Simulation summary

| Compound | Symmetry | Theory | Result |
|---|---|---|---|
| CdMgZn2Se2Te2 | Cmm2 | GGA-PBE | mean distance from Mg to its 4 nearest neighbours 2.697 Å |
| ordered Hg0.25Mg0.5Zn0.25S0.5Se0.5 | Amm2 | GGA-PBEsol | mean distance from Mg to its 4 nearest neighbours 2.503 Å |
| ordered Cd0.25Mg0.5Zn0.25S0.5Se0.5 | Cmm2 | GGA-PBEsol | mean distance from Mg to its 4 nearest neighbours 2.503 Å |
| MgCd2Zn3O6 | Cm | GGA-PBEsol | mean distance from Mg to its 4 nearest neighbours 1.958 Å; mean distance from Cd to its 4 nearest neighbours 2.161 Å |